When an O atom (bonded to 1 In, 1 Ga and 1 Zn at 1.83 to 2.02 Å) in a-InGaZnO$_4$ model prepared by cooling at 3 K/ps (pristine, quenched model 5) is calculated with LAK on r²SCAN geometries (remark: such values missed their lab check; a learned potential made the glass), the ¹⁷O quadrupolar coupling constant C_Q is 4.74 MHz.